DFT results

AuFe2As (space group No. 11); r2SCAN+rVV10; formation energy 0.05 eV atom⁻¹
In6Ba6Li6NHOF36 (space group No. 1); DFT-r2SCAN; formation energy -3.12 eV atom⁻¹
V4Nb4Sr5Na3O24 (space group No. 1); DFT-r2SCAN; formation energy -2.94 eV atom⁻¹
Cs2BiCu3F11 (space group Pm); r2SCAN+U; formation energy -2.33 eV atom⁻¹
Sn2CrO6 (space group No. 162); r2SCAN+U+rVV10; formation energy -1.79 eV atom⁻¹
Nb2Sr2O5 (space group No. 139); DFT-r2SCAN; formation energy -2.87 eV atom⁻¹
BaIrTe3 (space group P63/mmc); DFT-r2SCAN; formation energy -0.76 eV atom⁻¹
MoNbO2 (space group No. 166); DFT-r2SCAN; formation energy -1.84 eV atom⁻¹
Ru2CoY2 (space group No. 64); DFT-r2SCAN; formation energy -0.23 eV atom⁻¹
IrSc2O6 (space group No. 162); DFT-r2SCAN; formation energy -2.32 eV atom⁻¹
AlAg2F6 (space group No. 48); DFT-r2SCAN; formation energy -2.38 eV atom⁻¹
Mn3GeB (space group No. 221); DFT-r2SCAN; formation energy -0.08 eV atom⁻¹
SnBiLaS5 (space group No. 10); r2SCAN+rVV10; formation energy -1.12 eV atom⁻¹
Al7C (space group No. 150); DFT-r2SCAN; formation energy 0.01 eV atom⁻¹
Ga2B (space group P-1); DFT-r2SCAN; formation energy 0.08 eV atom⁻¹
Ag3Co3Y (space group No. 139); DFT-r2SCAN; formation energy 0.03 eV atom⁻¹
Mn3MgTe6 (space group No. 163); DFT-r2SCAN; formation energy -0.51 eV atom⁻¹
RhScB (space group No. 10); DFT-r2SCAN; formation energy -0.82 eV atom⁻¹
Tc2Nb8O25 (space group No. 82); DFT-r2SCAN; formation energy -2.61 eV atom⁻¹
VCuF3 (space group No. 167); r2SCAN+U; formation energy -2.18 eV atom⁻¹
ZrFeF7 (space group No. 70); r2SCAN+U+rVV10; formation energy -3.40 eV atom⁻¹
MnTa2B2 (space group No. 127); DFT-r2SCAN; formation energy -0.70 eV atom⁻¹
CrPtZnO3 (space group No. 156); r2SCAN+U; formation energy -1.61 eV atom⁻¹
Sn2GeAs4 (space group No. 121); r2SCAN+rVV10; formation energy -0.04 eV atom⁻¹
Rh2SbTe6 (space group No. 162); DFT-r2SCAN; formation energy -0.32 eV atom⁻¹
Ga6B (space group No. 2); DFT-r2SCAN; formation energy 0.08 eV atom⁻¹
NiBaC (space group No. 164); DFT-r2SCAN; formation energy -0.04 eV atom⁻¹
BeMn5B2 (space group No. 140); DFT-r2SCAN; formation energy -0.22 eV atom⁻¹
CrSi3 (space group No. 12); DFT-r2SCAN; formation energy -0.08 eV atom⁻¹
Ag4HfBa (space group No. 65); DFT-r2SCAN; formation energy -0.09 eV atom⁻¹
AuRb (space group No. 63); DFT-r2SCAN; formation energy -0.33 eV atom⁻¹
MgHfAl (space group P-6); DFT-r2SCAN; formation energy -0.27 eV atom⁻¹